[DFT (r2SCAN)] tungsten trioxide in P6mm, no. 183: electronic permittivity by r2SCAN = 5.01 [experimental value: WO3 (P21/c): electronic permittivity = 5 (300 K)]
[RPBE] TiAl3-type TaPt3, (112) surface: adsorption energy of CO by RPBE = -1.14 eV
[DFT (r2SCAN)] Tm2Rh3Ge5 in C2/c, no. 15, (001) surface (remark: on (001), nearest to Ge and Rh): energy of CH4's fragments side by side in r2SCAN = 0.45 eV
[DFT (r2SCAN)] Zr8C7Te2 in P-3m1, no. 164: formation energy = -0.97 eV/atom
[r2SCAN+U] NaSr8Cu3(AsO4)7(SO4) in P1, no. 1 (remark: the magnetic order is undecided): largest atomic moment = 0.71 μB, magnetisation = 0.01 T, lead of parallel spins over the best other order = -6 meV per magnetic atom
[r2SCAN+rVV10] As2SeS2 in P21/c, (100) surface: surface energy = 0.17 J/m2
[DD-r2SCANH with spin-orbit coupling] Th3Ni3Sb4 in I-43d, no. 220: excess of the least direct gap over the band gap by DD-r2SCANH = 0.18 eV
[DFT (r2SCAN)] Li2MgHf2N4 in R-3m, no. 166: shear modulus = 134 GPa, Young's modulus = 316 GPa